First-principles data

GaP in R-3m, +3.6% biaxial strain in the (0001) plane, other dimensions held | HSE06@PBE | computed smallest direct gap 1.531 eV [experiment: unstrained GaP (zincblende, F-43m): smallest direct gap = 2.78 eV (300 K)]